With r2SCAN ΔSCF on r2SCAN+rVV10 geometries, we obtain for a surface Ni atom (bonded to H and 4 Si, and to Si of the adsorbate; 0.1 Å below the adsorbate-free surface's top heavy atom) beside reacted SiH2 (split into SiH (on Ni and Si) and H (on Ni)) on bare, unpassivated NiSi(010) (space group No. 62, Pnma setting, b shortest) (coverage = 0.89/nm2) (remark: its lab check passed, but had no case like this; the thin slab distorts; the surface is metastable, as it has a lower form; other products may be lower) a Ni 2p3/2 binding energy shift relative to the substrate peak of -0.73 eV, an initial-state component of the Ni 2p3/2 binding energy shift with respect to the substrate line of -0.67 eV and a Ni 2p3/2 XPS shift due to final-state effects, measured from the substrate's own peak of -0.06 eV.